Computed values

formula & symmetry & system & method & theoretical E_g [eV] \\
\hline
Rb2ScCl5 & P4/mmm & on the lattice of Cs2ScCl5 & hybrid DFT (HSE06) & 5.03 \\
AlAuLiSc & F4̄3m, #216 & at the lattice parameters of LiScAuGa & r²SCANh & 0.89 \\